DFT results

MgGa2HfO6 [R3]
functional: HSE06+BSE
RI at 589 nm (incl. excitons): 2.067

BiSbO3 [Pna21], +3% uniaxial strain along [100]
functional: HSE06+BSE
RI at 589 nm (incl. excitons): 2.486

InScGe$_{2}$O$_{7}$ [#5]
functional: HSE06+BSE
RI at 589 nm (incl. excitons): 2.023

Mg$_{2}$ZnO$_{3}$ [#71], +1.6% uniaxial strain along [001]
functional: HSE06+BSE
RI at 589 nm (incl. excitons): 1.958

CdZnAl4O8 [F-43m]
functional: HSE06+BSE
RI at 589 nm (incl. excitons): 1.901

Al$_{2}$SnO$_{5}$ [#63]
functional: HSE06+BSE
RI at 589 nm (incl. excitons): 1.895

Ca2ScTaO6 [Fm-3m]
functional: G0W0+BSE
RI at 589 nm (incl. excitons): 2.112

aluminium monoxide (AlO) [#139]
functional: G0W0+BSE
RI at 589 nm (incl. excitons): 2.146

RbAgSc$_{2}$S$_{4}$ [#187], on the lattice of RbKSc2S4
functional: HSE06+BSE
RI at 589 nm (incl. excitons): 2.800

Sr$_{2}$OS [#166]
functional: HSE06+BSE
RI at 589 nm (incl. excitons): 2.269

ordered Hf$_{0.75}$Zr$_{0.25}$O$_{2}$ [#121]
functional: HSE06+BSE
RI at 589 nm (incl. excitons): 2.250

chalcopyrite-type CuPN$_{2}$
functional: HSE06+BSE
RI at 589 nm (incl. excitons): 2.442

lanthanum hafnate (La$_{2}$Hf$_{2}$O$_{7}$) [#12]
functional: G0W0+BSE
RI at 589 nm (incl. excitons): 1.948

monoclinic hafnia [#14], +4.5% shear strain between [100] and [010]
functional: HSE06+BSE
RI at 589 nm (incl. excitons): 2.219
lab value: HfO2 (monoclinic, P21/c): refractive index = 1.88 (film, at 630 nm, sputtered 120 min, 410 nm thick, spectrophotometry)

ordered LiGa$_{0.5}$Al$_{0.5}$O$_{2}$ [#82]
functional: HSE06+BSE
RI at 589 nm (incl. excitons): 1.826

orthorhombic LaGaO3 [Pnma], +3.6% shear strain between [100] and [010]
functional: HSE06+BSE
RI at 589 nm (incl. excitons): 2.169

ScSbO$_{4}$ [#65]
functional: HSE06+BSE
RI at 589 nm (incl. excitons): 2.061

AlBN$_{2}$ [#31], at 8 GPa
functional: HSE06+BSE
RI at 589 nm (incl. excitons): 2.211

ordered Mg$_{0.5}$Zn$_{0.5}$S [#122], at 4 GPa
functional: HSE06+BSE
RI at 589 nm (incl. excitons): 2.371

calcium stannate (CaSnO$_{3}$) [#63]
functional: HSE06+BSE
RI at 589 nm (incl. excitons): 2.044

BaAlGaSe$_{4}$ [#40]
functional: HSE06+BSE
RI at 589 nm (incl. excitons): 2.526

ScPb2TaO6 [Amm2]
functional: HSE06+BSE
RI at 589 nm (incl. excitons): 2.551
lab value: ScPb2TaO6 (perovskite): refractive index = 2.443 (single crystal, at 700 nm, prism critical angle)

SrPbTi$_{2}$O$_{6}$ [#25]
functional: HSE06+BSE
RI at 589 nm (incl. excitons): 2.537
lab value: Pb0.5Sr0.5TiO3 (alloy): refractive index = 2.27 (film, at 532 nm)

zinc silicon nitride (ZnSiN$_{2}$) [#122], at 2.5 GPa
functional: G0W0+BSE
RI at 589 nm (incl. excitons): 2.282
lab value: ZnSiN2 (Pna21): refractive index = 2.18 (film, at 676.4 nm, in the basal plane, TM guided mode, assumed to be n_y)